{"formula": "bare β-Si3N4(10-10)", "case": "surface N atom (bonded to 3 Si, and to Hf of the adsorbate; 0.3 Å above the adsorbate-free surface's top heavy atom) beside intact adsorbed Hf(NMe2)4, coverage 0.76 per nm²", "xc": "r²SCAN+rVV10", "remark": "at best metastable, as a reacted form is lower; a bond of the surface opens", "shortest bond length N-Si [Å]": 1.74, "longest bond length N-Si [Å]": 1.92, "bond length N-Hf (to the adsorbate) [Å]": 2.57}